Q: What does rMS-RPBEl give for Ti5Mg3 (Cmmm)?
A: The formation energy is 0.21 eV per atom.